Simulation summary

Crystal; Space group; System; Functional; Average nearest-neighbour interatomic distance [angstrom]; Shortest Y–neighbor distance in the first coordination shell [angstrom]; First-shell Y bond distance (max.) [angstrom]
tetragonal yttrium orthovanadate; I4_1/amd, no. 141; strained +1.5% in shear between [001] and [100]; HSE06; 1.796; 2.304; 2.444